Simulation summary

According to r2SCAN+rVV10, Be9Si3N10 in Pm (temperature: 300) has a κ_L along the highest-κ direction at room temperature (r2SCAN, BTE) of 25.01 W/(m·K), a directionally averaged lattice thermal conductivity κ_l at room temperature for a monoisotopic composition (Peierls–Boltzmann equation, r2SCAN) of 19.08 W/(m·K), a four-phonon (4ph) share of scattering among the phonons responsible for heat transport at room temperature from the Peierls–Boltzmann equation in r2SCAN of 7.9 %, a Λ_50 at room temperature (phonon BTE, r2SCAN) of 38.1 nm, an a-axis lattice thermal conductivity at room temperature (r2SCAN, phonon BTE) of 17.00 W/(m·K) and a phonon thermal conductivity along b at room temperature from r²SCAN Boltzmann transport calculations of 25.01 W/(m·K). According to a switching path (energies and Berry phases in r2SCAN), BaPb3Fe2Nb2O12 in P42nm has an ideal switching field of 3.7 MV/cm. At the anisotropic Eliashberg theory in r2SCAN level, L12 TiAl3 in Pm-3m (spin-orbit: if heavy) shows a r2SCAN superconducting critical temperature from the anisotropic Eliashberg equations with any spin–orbit coupling (SOC) correction applied of 0.2 K. At the r2SCAN+rVV10 level, InSbTe3 in R3m shows a theoretical band gap E_g of 0.58 eV. At the perturbation theory (r2SCAN) level, AgGaTeS in Cc (temperature: 900, bands: hse06, carriers: electrons, doping: 19) shows a clamped-ion permittivity ε_∞ used for AMSET transport calculations of 8.1. According to the Boltzmann equation for a metal (r2SCAN, scaled by Ziman's formula, with PBEsol's spin-orbit correction), Th2BiTe in P4/mmm (spin-orbit: if heavy) has a r2SCAN Ziman electron-phonon resistivity at 77 K, SOC-corrected where applicable of 9.86 μΩ·cm. According to r2SCAN, AgZn2GaSe4 in P-42m has a ΔE_f of -0.66 eV per atom. At the r2SCAN+rVV10, from the Fermi surface level, PdIn in P213 shows an average plasma frequency ω_p of 5.37 eV.